We ran PBEsol ΔSCF on r2SCAN+rVV10 geometries on an F atom (bonded to B; one of 3 alike) of intact adsorbed BF3 on OH/H-terminated Si(100)-(2×1) (one of each per dimer, all OH on the same side of the dimer row) (coverage = 0.85/nm2) (remark: not checked against measurements) and found that its F 1s XPS chemical shift referenced to the F atom bonded to B in the free BF3 molecule is -4.39 eV.

We ran PBEsol ΔSCF on r2SCAN+rVV10 geometries on an F atom (in a molecule with no bond to the surface; bonded to Cl; 2.0 Å above the adsorbate-free surface's top heavy atom) of intact adsorbed ClF3 on bare amorphous InGaZnO4 (coverage 0.86 per nm²) (remark: not checked against measurements; one small patch, and a learned potential made the glass; partly dissociated, with a bond stretched by over 18%; at best metastable, as a reacted form is lower; less sure, as electrons probably drifted into a level that the hole pulls down; a charge-transfer final state, so the main line may lie higher) and found that its EB(F 1s) − EB(F 1s of gaseous ClF3, site bonded to Cl at 1.61 Å) is -4.00 eV.

We ran HSE06 ΔSCF on r2SCAN+rVV10 geometries on an F atom (bonded to Ga; accepting an H bond from O; one of 3 alike) of intact adsorbed GaF3 on hydroxylated (0001) surface of α-Al2O3 with a bridging OH density of 15.3 nm⁻² (coverage = 0.73/nm2) (remark: not checked against measurements) and found that its F 1s XPS chemical shift referenced to the F atom bonded to Ga in the free GaF3 molecule is -3.17 eV.

When an F atom (in F4W; bonded to W; one of 2 alike) of the adsorbed product of the step WF5* → WF4* + F* (earlier: WF6 dissociates at its bond to F) on bare Ru(0001) slab (coverage = 0.99/nm2) is calculated with RPBE ΔSCF on r2SCAN+rVV10 geometries (remark: not checked against measurements; the product may have lower forms), the F 1s core-level shift (CLS) from F bound to W in gas-phase WF6 after conversion to the vacuum scale by adding the adsorbate-free surface's work function is -3.61 eV.